Computed values

Within DFT-r2SCAN, Pt substituting for Pd in CaMgPd2Si2 (P-3m1) (1 in 18) is found to have a lattice parameter a of 4.241 angstrom, a unit-cell edge length c of 6.994 angstrom, an average bond length at the dopant site (7 nearest neighbors) of 2.617 angstrom and a change in average atomic volume of -0.039 %.